Calculated properties

Task: estimate the PBEsol result for OsAlO4 (P21/c).
Answer: density of states N(E) averaged over approximately EF ± 0.4 eV 0.530 states/eV per atom, spin polarization P close to the Fermi level -17.48 % and largest on-site spin moment 0.462 μB

Task: estimate the vdW-DF result for Sn4Ge2S3Te3 (P2/m) (under 4.5 GPa).
Answer: computed electronic band gap 0.00 eV